amorphous InGaZnO4 of low density (5.24 g/cm³), O atom (bonded to 2 In and 1 Ga at 1.82 to 2.19 Å), defect-free, quenched sample 6 / r2SCAN with semicore states (remark: such values missed their lab check; a learned potential made the glass) / quadrupole coupling C_Q of ¹⁷O: 3.55 MHz